Computed values

Li₂Ag₄(CO₃)₃ (P1)
functional: HSE06
calculated electronic band gap: 2.47 eV

Li₃AsSe₄ (P4̄3m)
functional: r2SCAN
volume: 23.9 Å³/atom

SrMo₂O₄ (I4₁/amd)
functional: r²SCAN+U
formation enthalpy: -2.30 eV atom⁻¹

PtS₂ (P2₁/c), gap: HSE06, wavelength: 1550, thickness: 500
functional: an independent-particle absorption spectrum with spin-orbit coupling (PBE, with HSE06's shift)
calculated absorption onset relative to the band gap with spin–orbit coupling: 0.18 eV
polarization anisotropy of the absorption onset with spin-orbit coupling: 0.18 eV
optical absorption coefficient at 1550 nm including spin-orbit coupling: 0.00 per μm
maximum theoretical photovoltaic efficiency of a 500 nm thick absorber layer including spin-orbit coupling: 10.2 %
n(1550 nm) with SOC: 3.12
SOC-included refractive-index anisotropy Δn at 1550 nm: 0.895

Ca₂V₃O₈ (C2/m)
functional: r²SCAN+U
formation enthalpy: -2.84 eV atom⁻¹

K₂SnGe₂O₇ (C2/c)
functional: G0W0 with the Bethe-Salpeter equation (from r²SCAN)
calculated G0W0+BSE optical gap: 4.96 eV
lowest zero-momentum exciton energy EX (G0W0/BSE): 4.96 eV
calculated binding energy of the exciton associated with the optical gap: 0.58 eV

URh₂Sn (I4/mmm)
functional: r2SCAN
net spin moment: 0.66 μB/atom

Pt₃O₄ (Pm3̄n)
functional: PBEsol
volume: 12.4 Å³/atom

Li₃YCrN₃ (R3̄)
functional: r2SCAN
calculated lowest direct bandgap: 1.09 eV

amblygonite (LiAl(PO₄)F)
functional: PBE0
PBE0 band gap: 8.92 eV

T2-MgAl2C2 (P-3m1)
functional: r2SCAN
net spin moment: 0.00 μB/atom

Cs₂ScAlS₄ (C2/c)
functional: HSE06
net spin moment: 0.00 μB/atom